[MS1] V3Ti (Cmcm): D(E) averaged from about 0.2 eV below to about 0.2 eV above E_F = 1.559 states/eV per atom